Simulation summary

r2SCAN gives FeNbTi2V2 (C2/m, no. 12) a shortest distance from Ti to its first shell of neighbours of 2.842 Å and a longest distance from Ti to its first shell of neighbours of 3.151 Å.